When W on Ni's site in Ni2Al3 in P-3m1 is calculated with RPBE on r²SCAN geometries (remark: not checked against measurements), the dissolution energy of W with elemental bulk W and Ni as reference states is 3.51 eV.
When interstitial Ga in amorphous Ta40W35Si25 (seeded in the largest open-volume sites and relaxed, site-averaged) is calculated with RPBE on r²SCAN geometries (remark: the same calculation in r2SCAN missed its lab check; a learned potential made the glass; other atoms move most in some hops; some hops don't start from their lowest state; the glass settled further at some sites; single hops understate the barrier to diffusion), the migration barrier of the lowest-energy single hop, relative to its starting site is 1.11 eV.
When the Al–Si complex (AlGe–SiGe) in α-quartz germanium dioxide in P3121, trigonal (charge 0, spin 1/2, about C1 symmetry, nucleus: Al with 4 O at 1.70 to 1.87 Å, part of the defect, 1.87 Å from the atom with the most spin) is calculated with HSE06 hybrid DFT (remark: HSE06, which gave the structure, may spread the hole too far), the ²⁷Al nuclear quadrupole coupling constant (NQCC) is 15.7 MHz, the ηQ is 0.41, the N↑ − N↓ in the atom's Voronoi cell is -0.012 electrons, the s-projected spin magnetization within the atom's PAW sphere is -0.003 electrons, the l = 1 component of the spin population in the atom's PAW sphere is -0.006 electrons and the integrated d spin density inside the atomic PAW sphere is -0.003 electrons.
We ran DFT (PBEsol) on S diffusion along the Σ13 (320)[001] symmetric tilt grain boundary in fcc Cu (remark: the same calculation in r2SCAN missed its lab check; may depend on the cell's width) and found that its activation energy in the easiest direction minus the bulk value is -0.71 eV and its difference between grain-boundary and bulk activation energies plus segregation energy (lowest-barrier direction) is -1.55 eV.
When substitutional Zn on the O site (ZnO) in IrO2 (iridium oxide) in P42/mnm, tetragonal (rich limits from the elemental reference phases or the onset of spontaneous vacancy formation, neglecting secondary compound phases) is calculated with RPBE on r²SCAN geometries (remark: not checked against measurements), the Zn impurity formation energy in the Ir-rich limit, referenced to bulk Zn is 2.94 eV and the Zn impurity formation energy in the O-rich limit, referenced to bulk Zn is 3.85 eV.
When orthorhombic Pmc2₁ MgZnO2 with Ga at 2.6×10²¹ cm⁻³ on 12.5% of Zn sites (ordered alloy supercell, periodic charge-neutral doping, pristine r2SCAN lattice constants) is calculated with r2SCAN meta-GGA (remark: not checked against measurements), the SOC-induced change in EF − E_CBM (undoped host, rigid-band approximation, same electron concentration) is -0.001 eV.
When Nb(CH3)3Cl2(a) → Nb(CH3)3Cl(a) + Cl(a) on Si-terminated NbSi2(10-12) predosed to a coverage of 9.8 H atoms/nm² (lateral cell area: 1.53 nm²) is calculated with harmonic transition-state theory on r²SCAN+rVV10//rev-vdW-DF2 (remark: the same calculation in rev-vdW-DF2 missed its lab check on clean surfaces' barriers; the layer rearranges into a higher form than its reference, and a lower one may exist; the saddle has no imaginary mode on a rigid slab; the surface itself rearranges; may be too fast, as any rise to the separated fragments isn't counted), the 200 °C forward rate constant, log10(k/s⁻¹) is 8.9, the 300 °C forward rate constant, log10(k/s⁻¹) is 9.7 and the 400 °C forward rate constant, log10(k/s⁻¹) is 10.3.
We ran LAK on r²SCAN geometries on the nearest metal to an H on metal at an O vacancy holding one H (charge +1) in amorphous In-Ga-Zn oxide (In:Ga:Zn = 1:3:2) (remark: such values missed their lab check; a learned potential made the glass; some sites include a lasting rearrangement of the glass) and found that its average absolute value of e²qQ/h (C_Q) for ⁷¹Ga at 18 such sites occupied by gallium is 17.6 MHz, its smallest absolute ⁷¹Ga NQCC (C_Q) across 18 sites where that atom is Ga is 8.0 MHz, its maximum absolute ⁷¹Ga quadrupolar coupling constant C_Q among 18 sites where that atom is Ga is 26.7 MHz, its SD (1σ) of absolute ⁷¹Ga C_Q values (18 Ga sites) is 5.0 MHz and its average absolute C_Q of ⁷¹Ga, 14 sites with 3 O and 1 H neighbours is 17.4 MHz.
We ran r²SCAN ΔSCF on r²SCAN+rVV10 geometries on a surface Zn atom (bonded to F and 2 O, and to Cl of the adsorbate; 1.0 Å below the adsorbate-free surface's top heavy atom) beside reacted BCl3 (split into BCl2 (on O) and Cl (on Zn)) on fluorinated wurtzite ZnO(10-10), with 11.9 F per nm² (coverage 0.75 per nm²) (remark: its lab check passed, but had no case like this; the surface is metastable, as it has a lower form; other products may be lower) and found that its ΔBE(Zn 2p3/2) vs. the substrate peak is 0.87 eV, its initial-state contribution to the substrate-referenced zinc 2p3/2 binding-energy shift is 0.42 eV and its final-state term of ΔEB(Zn 2p3/2) relative to the substrate peak is 0.45 eV.
We ran DFT (PBEsol) on an Au adatom on Mo(100) (remark: the same calculation in r2SCAN+rVV10 missed its lab check on metal adatoms) and found that its atomic adsorption energy with respect to the isolated atom (negative means binding) is -4.444 eV.
We ran PBEsol on HSE06 geometries on the C–C complex (C_Si–C_i) in 4H-silicon carbide (4H polytype, charge -1, spin 1/2, on the quasi-cubic site of Si, about Cs symmetry, nucleus: C with 1 C at 1.58 Å and 3 Si at 1.84 to 1.94 Å, 2.4 Å from the atom with the most spin, mean of 2 alike) and found that its ¹³C Fermi contact term a is 40.8 MHz, its dipolar part of the ¹³C hyperfine interaction, (A∥ − A_iso)/2 is 3.73 MHz and its N↑ − N↓ in the atom's Voronoi cell is 0.040 electrons.
When rutile TiO2 with 1 Dy for Ti and 1 F for O in 16 formula units (lowest arrangement found, stress-free, space group Cm) is calculated with DFT (PBEsol) (remark: not checked against measurements; the rutile cell can't hold a distortion that may lower it), the lowest optical phonon frequency ω(Γ) for the 48-atom cell with no LO-TO correction is 28 1/cm and the highest long-wavelength optical phonon frequency (48-atom cell, no longitudinal-transverse splitting) is 804 1/cm.
We ran harmonic transition-state theory on r²SCAN+rVV10//rev-vdW-DF2 on SiH3CH3(a) → SiH2CH3(a) + H(a) on Si-terminated TaSi2(10-12) predosed to a coverage of 6.5 I atoms/nm² (lateral cell area: 1.53 nm²) (remark: the same calculation in rev-vdW-DF2 missed its lab check on clean surfaces' barriers; an adsorbed state may be short-lived; the surface itself rearranges; the barrier may be far too high, as the path may not begin at the reactant's lowest pose; the layer rearranges into a higher form than its reference, and a lower one may exist; the search may have missed a lower arrangement of the layer; the barrier may be far too high, as the top wasn't joined to the reactant; getting through the layer probably has a higher barrier; no saddle, as the path falls straight to the products) and found that its lg(k_rev/s⁻¹) at 300 °C, site-normalised, unit coverages is 6.9.
When the Ga–N complex (GaAl–NO) in theta-alumina in C2/m, monoclinic (defect charge -1, O site with coordination number 4, local symmetry Cs) is calculated with RPBE at r²SCAN's lattice, the bond length r(N–Ga) in the defect centre is 1.809 Å.
When the Ge–Zn complex (GeAl–ZnAl) in AlN (aluminum nitride) (defect charge -1, electron spin 1/2, point symmetry ~C1) is calculated with DD-PBE0 on HSE06 geometries (remark: this charge is never the stable one), the spin population summed over all Al atoms is 0.18 electrons, the spin population summed over all Ge atoms is 0.28 electrons, the spin population summed over all N atoms is 0.54 electrons and the spin population summed over all Zn atoms is 0.00 electrons.
When substitutional Zn on an Al site near the amorphous Al2O3/amorphous In3GaZn2O8 interface (site in the amorphous In3GaZn2O8 film, 0.3 Å off interface 1, CN = 5 (O)) is calculated with TASK (remark: one site in one model; one charge is only metastable; the glass itself may hold the carrier; involves a charge at which the stack's own anions bond to each other; not converged with the cell's size; the same calculation in HSE06 missed its lab check), the +1/0 trap level above the valence band edge of amorphous In3GaZn2O8 is -0.32 eV and the +1/-1 trap level above the valence band edge of amorphous In3GaZn2O8 is -0.13 eV.
We ran r2SCAN meta-GGA on interstitial W in amorphous Al3O3N (charge state +3, ground-state site in each structural model, averaged over models) (remark: a learned potential made the glass) and found that its Bader charge on the W atom is 1.70 e and its M_tot is 2 μB.
We ran r²SCAN+rVV10 on r²SCAN geometries on interstitial Ga in amorphous Ta2O5 (q = +3, cell-to-cell mean) (remark: not checked against measurements; a learned potential made the glass) and found that its diffusion barrier for 10 Å of travel starting at the global-minimum site is 2.19 eV.
We ran HISS on Mg on Ga's site with added H near the interface of Al2O3 on GaN(0001) (3.5 Å into the GaN from interface 1, the Ga face, (0001), of GaN against Al2O3) (remark: one site in one model; shallow levels aren't counted; its depth differs with its charge) and found that its q (E_VBM ≤ EF ≤ E_CBM, GaN) is 0.00 e.
When cubic SrTiO3 (Pm-3m) with Nb on 12.5% of the Ti sites (2.1×10²¹ cm⁻³) (periodic array of neutral dopants, at the undoped r2SCAN lattice, no spin-orbit coupling) is calculated with r2SCAN meta-GGA (remark: not checked against measurements; forms that distort the whole host were lower), the EF − E_CBM of the pure host at equal electron concentration with a homogeneous compensating background charge is 0.227 eV.
We ran HSE06 hybrid DFT on W-site Te in free-standing 2H-WTe2 single layer (remark: a charge is only barely stable; such values missed their lab check) and found that its (1+/0) level relative to the valence band maximum is 0.13 eV, its (1+/0) level's depth below the conduction band minimum is 1.40 eV and its ε(+1/0) − E_vac is -4.87 eV.
We ran optB88-vdW//rev-vdW-DF2 on the reaction Pt(CH3)2(CO)2(g) + 1/3 H2(g) → Pt(s) + 1/3 C2H4(g) + 2 CO(g) + 4/3 CH4(g) (remark: this method missed its lab check, putting depositions too far uphill) and found that its electronic energy of reaction is -0.03 eV, its ΔG at 200 °C with each gas at 1 bar is -1.49 eV, its ΔG at 300 °C with each gas at 1 bar is -1.78 eV and its ΔG at 400 °C with each gas at 1 bar is -2.06 eV.
When substitutional Ru on the Cd site (RuCd) in CdTe (cadmium telluride) is calculated with DD-RSH-CAM (remark: spin-orbit coupling matters here, and is left out; less sure for a partly filled d or f shell; a charge may not be stable), the (2+/1+) level relative to the valence band maximum is 0.04 eV, the (2+/1+) level's depth below the conduction band minimum is 1.92 eV, the (1+/0) level relative to the valence band maximum is 0.24 eV and the (1+/0) level's depth below the conduction band minimum is 1.72 eV.
When RhCl3 adsorbed on Si-terminated RhSi(011) (MnP type, axes b < a < c) carrying 12.6 preadsorbed Si per nm² (lateral cell area: 1.58 nm²) is calculated with RPBE//rev-vdW-DF2 (remark: the same calculation in rev-vdW-DF2 missed its lab check on clean surfaces; the surface itself rearranges; the layer rearranges into a higher form than its reference, and a lower one may exist; it may split as it lands; the search may have missed a lower arrangement of the layer), the E_ads (negative if bound) is -4.47 eV.
We ran DD-PBE0 on HSE06 geometries on substitutional vanadium on the Ga site in β-gallium oxide (charge 0, spin 1, on the Ga site with 6 O at a mean 2.00 Å, about Cs symmetry, nucleus: Ga with 6 O at 1.94 to 2.08 Å, 3.11 Å from the atom with the most spin, mean of 2 alike) (remark: the isotropic part lacks core polarization) and found that its ⁶⁹Ga isotropic hyperfine coupling is 17.6 MHz and its b(⁶⁹Ga) (axial hf term, A∥ = a + 2b) is 0.79 MHz.
We ran PBEsol on HSE06 geometries on the Nb–O complex (Nb_Zr–O_i) in monoclinic zirconia (charge 0, spin 1/2, about C1 symmetry, nucleus: Zr with 7 O at 2.06 to 2.30 Å, 3.13 Å from the atom with the most spin) (remark: this charge is never the stable one; the isotropic part is numerically unsure by about 3 MHz; the isotropic part lacks core polarization) and found that its ⁹¹Zr isotropic hyperfine coupling constant is 5.54 MHz.
We ran HSE06 on r²SCAN geometries on a Zn atom (bonded to 4 O; 3.70 Å from the defect) at an O vacancy holding one H (charge -1; as H on metal; the missing O was bonded to 4 In; nearest metals In at 1.7 Å, In at 2.4 Å, In at 2.5 Å, In at 2.5 Å and Zn at 2.8 Å) in amorphous InZnO_x (In/Zn = 2/1) (remark: such values missed their lab check; a learned potential made the glass; it may ionize in a larger cell; metals trap two of the electrons, and in HSE06 such forms are almost never as stable as charge +1; includes a lasting rearrangement of the glass) and found that its ⁶⁷Zn quadrupole coupling constant (C_Q) is -14.8 MHz.
When the band of the Ga-O stretch of OH bonded to Ga and In (one mode per cell) at the reacting site before the step O-GaMe2* + H2O → O-GaMe(OH)* + CH4 (earlier: GaMe3 binds at O-H and loses Me as CH4) on OH-terminated amorphous InGaZnO4 (6.9 OH nm⁻²) (A_cell = 1.2 nm²) is calculated with rev-vdW-DF2 (remark: one small patch, and a learned potential made the glass), the d_avg of the bonds involved in the stretching mode is 1.904 Å.
We ran r2SCAN meta-GGA on an H atom (neighbours Ga at 1.59 Å (which has 3 O), In at 2.26 Å (6 O); nearest O at 2.35 and 2.47 Å) at interstitial H (charge -1; as H on metal; nearest metals Ga at 1.6 Å, In at 2.3 Å, Zn at 2.7 Å, In at 2.8 Å and In at 3.3 Å) in a-InGaZnO (In:Ga:Zn = 3:2:1) (remark: such values missed their lab check, which had only other elements; a learned potential made the glass; usually not the lowest form at this charge) and found that its ²H C_Q is 0.063 MHz and its asymmetry parameter η of the electric field gradient tensor is 0.22.
When Sr on Al's site in Al4Sb3As in P-43m (an ordered alloy) is calculated with r²SCAN+rVV10, the nearest-neighbor Sr-As distance (charge state 0) is 2.86 Å, the off-center distance of the Sr dopant, charge state 0 is 0.87 Å, the nearest-neighbor Sr-As distance (charge state -1) is 2.94 Å and the off-center distance of the Sr dopant, charge state -1 is 0.70 Å.
We ran r²SCAN on HSE06 geometries on Mg on Ga's site next to Mn on Ga's site in wurtzite GaN in P63mc (charge -1, spin 2, about Cs symmetry, nucleus: Ga with 4 N at 1.92 to 1.96 Å, 3.18 Å from the atom with the most spin, mean of 2 alike) (remark: the isotropic part lacks core polarization; in a test radical the isotropic part was over 25% off the all-electron value) and found that its ⁶⁹Ga isotropic hyperfine coupling is 31.0 MHz and its b(⁶⁹Ga) (axial hf term, A∥ = a + 2b) is 1.71 MHz.
When W-site-doped 2H-WSe2 (P63/mmc) with an atomic ratio V/(W + V) of 4.17% (6.7×10²⁰ cm⁻³) (ordered uncharged dopants in a bulk layered crystal, r2SCAN+rVV10-optimized lattice of the undoped material, spin-orbit effects ignored) is calculated with LAK on r²SCAN+rVV10 geometries (remark: not checked against measurements), the number of valence-band holes per acceptor is 1.